Simulation summary

LT-TiPtGe, uniaxially strained by +0.75% along [110] | mBEEF | volume 17.3 Å³ per atom
Zn₂PbSeS₃ [Cm] | GW (G0W0 from PBEsol) | theoretical smallest direct gap 1.326 eV
ordered BeCd₀.₅Zn₀.₅O₂ [P3m1] | DD-r2SCANH+SOC | theoretical smallest direct gap 2.682 eV
ordered SrMgAuSi₀.₅Ge₁.₅ [C2] | PET-OMat-S (machine-learned potential) | bulk modulus 60 GPa